DFT results

r²SCAN gives V$_{2}$AgO$_{6}$ (P$\bar{1}$) (at a pressure of 2 GPa) a net moment of 0.02 μB per atom.
LDA gives Mn3Sn (P63/mmc) (+3.6% shear strain between [0001] and [1-100]) a net moment of 1.08 μB per atom.